First-principles data

1. CoRhNiAl$_3$ (No. 99): PET-OMat-S (machine-learned potential) (remark: without LO-TO splitting) highest optical phonon frequency at Γ 373 cm⁻¹
2. α-MgCl$_2$ (No. 166), (0001) biaxial strain, ε$_∥$ = +2.4%, ε$_⊥$ = 0: MACE-MPA-0+D3(BJ) (machine-learned potential) (remark: without LO-TO splitting) highest optical phonon frequency at Γ 308 cm⁻¹
3. SrAl$_6$HfO$_{12}$ (No. 5): SevenNet-l3i5+D3(BJ) (machine-learned potential) (remark: without LO-TO splitting) highest optical phonon frequency at Γ 1000 cm⁻¹
4. TiMo (No. 65): PBE (remark: without LO-TO splitting) highest optical phonon frequency at Γ 228 cm⁻¹
5. Ba$_2$CaPb$_3$O$_9$ (No. 164): SevenNet-0 (machine-learned potential) (remark: without LO-TO splitting) highest optical phonon frequency at Γ 611 cm⁻¹
6. AgInPb2 (P-6m2): LDA (remark: without LO-TO splitting) highest optical phonon frequency at Γ 174 cm⁻¹
7. PbZr$_3$O$_4$F$_6$ (No. 225), at p = 4 GPa: PBEsol (remark: without LO-TO splitting) highest optical phonon frequency at Γ 666 cm⁻¹
8. ordered W$_{0.5}$Mo$_{0.5}$O$_3$ (No. 123), at p = 6 GPa: PBE (remark: without LO-TO splitting) highest optical phonon frequency at Γ 1012 cm⁻¹
9. Ni3Cu3In2 (R-3m): PBE (remark: without LO-TO splitting) highest optical phonon frequency at Γ 214 cm⁻¹
10. Ru$_2$NiGe$_2$Si (No. 156): MACE-MPA-0 (machine-learned potential) (remark: without LO-TO splitting) highest optical phonon frequency at Γ 216 cm⁻¹
11. ordered Ta$_{0.5}$Nb$_{0.5}$P (No. 166): PET-OMAD-S (machine-learned potential) (remark: without LO-TO splitting) highest optical phonon frequency at Γ 383 cm⁻¹
12. ScBi$_2$FeO$_6$ (No. 146), under uniaxial strain of +1.5% in the [0001] direction, other dimensions fixed: PBEsol (remark: not the ground state; without LO-TO splitting) highest optical phonon frequency at Γ 626 cm⁻¹